1. C2 Ni1 Sc1 [Amm2]: r2SCAN ΔEf -0.39 eV per atom
2. Hf5 N10 Y4 [P2/m]: LDA shear modulus G 130 GPa, elastic modulus (E) 323 GPa
3. Si5O9Te [P21]: HSE06 calculated minimum vertical gap between the valence and conduction bands 4.22 eV, calculated energy gap including spin-orbit interaction 4.20 eV
4. Lu15In4HfN20 [R3m]: r2SCAN mass per unit volume 11.28 g/cm^3, energy relative to the most stable decomposition products 41 meV/atom, cohesive energy (E_coh) 6.05 eV per atom, total DOS at the Fermi energy 0.06 per eV per atom
5. Co2 Cu1 Ti1 [Fm3̄m]: r2SCAN largest atomic magnetic moment 1.45 μB, μ0M 0.00 T, modulus of the electron spin polarization P(EF) 0.00 %
6. C21 Sc17 Ta4 Ti4(011̄) surface [P1̄]: r2SCAN surface formation energy 2.16 J/m2
7. Hf1 Te1 [P4/nmm]: r2SCAN+rVV10 E_exf 32.0 meV/Å², exfoliation energy without dispersion correction 10.0 meV/Å²
8. B8 Hf5 Sn2 [P6̄m2]: r2SCAN ΔEf -0.88 eV per atom